Calculated properties

| compound | case | theory | remark | length of the I–Ti bond [Å] | height h above the top non-H atom of the adsorbate-free slab [Å] |
|---|---|---|---|---|---|
| clean NiAl(110) surface | I atom (in I3Ti; bonded to Ti; one of 2 alike) of reacted TiI4 (split into I3Ti (on Ni) and I (on Al and Ni)), surface coverage 1.08 nm⁻² | r²SCAN+rVV10 | other products may be lower | 2.62 | 3.2 |